BiSbS2Te [P2/m]
functional: vdW-DF2
volume: 31.6 Å³/atom

Ir4Cu3 [R3]
functional: r2SCAN
volume: 13.2 Å³/atom